B3LYP-D4/C-PCM with no outer waters run on [Ag(NO3)2(H2O)2]⁻ in aqueous solution, roughly seesaw, singlet, ligand bound by 2 O; ligand, in any protonation state: nitrate finished: shortest Ag–O(ligand) bond length = 2.580 Å, d_max(Ag–O_L) = 2.586 Å, Ag–OH2 bond length = 2.288 Å